Calculations on CsCaAsS4 [#11] with r2SCAN+rVV10 yield a mean Bader charge (Cs) of 0.84 e, a mean Bader charge (Ca) of 1.55 e, a mean Bader charge (As) of 1.19 e and a mean Bader charge (S) of -0.90 e.
With r²SCAN, we obtain for RuIrCuSi [#216] a mean Bader charge (Ru) of -0.30 e, a mean Bader charge (Ir) of -0.99 e, a mean Bader charge (Cu) of 0.32 e and a mean Bader charge (Si) of 0.97 e.
Calculations on PbHF3 [#11] with r²SCAN yield a mean Bader charge (Pb) of 1.65 e, a mean Bader charge (H) of 0.74 e and a mean Bader charge (F) of -0.80 e.
With r²SCAN, we obtain for SrZn2Al5 [#71] a mean Bader charge (Sr) of 1.33 e, a mean Bader charge (Zn) of -1.55 e and a mean Bader charge (Al) of 0.35 e.
With r2SCAN+U, we obtain for MnPO4·H2O [C2/c] a mean Bader charge (Mn) of 1.95 e, a mean Bader charge (H) of 0.65 e, a mean Bader charge (P) of 3.90 e and a mean Bader charge (O) of -1.43 e.
Calculations on Sc4AuGa3 [#123] with r²SCAN yield a mean Bader charge (Sc) of 1.46 e, a mean Bader charge (Au) of -1.73 e and a mean Bader charge (Ga) of -1.37 e.
Calculations on IrSe2 [#62] with r²SCAN yield a mean Bader charge (Ir) of 0.23 e and a mean Bader charge (Se) of -0.11 e.
With r²SCAN, we obtain for ErYO2(OH)2 [#6] a mean Bader charge (Er) of 2.20 e, a mean Bader charge (Y) of 2.24 e, a mean Bader charge (O) of -1.39 e and a mean Bader charge (H) of 0.56 e.
Calculations on Mg3AgGa2 [#123] with r²SCAN yield a mean Bader charge (Mg) of 1.55 e, a mean Bader charge (Ag) of -1.62 e and a mean Bader charge (Ga) of -1.52 e.
With r²SCAN, we obtain for Zr2VPd4As4 [Pm] a mean Bader charge (Zr) of 1.70 e, a mean Bader charge (V) of 1.15 e, a mean Bader charge (Pd) of -0.44 e and a mean Bader charge (As) of -0.70 e.
Calculations on Ca3YZr2As6 [#12] with r²SCAN yield a mean Bader charge (Ca) of 1.42 e, a mean Bader charge (Y) of 1.80 e, a mean Bader charge (Zr) of 1.84 e and a mean Bader charge (As) of -1.63 e.
With r²SCAN, we obtain for Ni3Zn2As [#166] a mean Bader charge (Ni) of -0.17 e, a mean Bader charge (Zn) of 0.43 e and a mean Bader charge (As) of -0.35 e.
With r²SCAN, we obtain for MgIrAl2 [#63] a mean Bader charge (Mg) of 1.60 e, a mean Bader charge (Ir) of -4.45 e and a mean Bader charge (Al) of 1.43 e.
With r2SCAN+rVV10, we obtain for K3AlTe3 [#14] a mean Bader charge (K) of 0.80 e, a mean Bader charge (Al) of 1.98 e and a mean Bader charge (Te) of -1.46 e.
Calculations on Rb4Ca3H10 [#139] with r²SCAN yield a mean Bader charge (Rb) of 0.79 e, a mean Bader charge (Ca) of 1.50 e and a mean Bader charge (H) of -0.77 e.
With r²SCAN, we obtain for NbRh3Zn2 [P4/mmm] a mean Bader charge (Nb) of 1.42 e, a mean Bader charge (Rh) of -0.74 e and a mean Bader charge (Zn) of 0.39 e.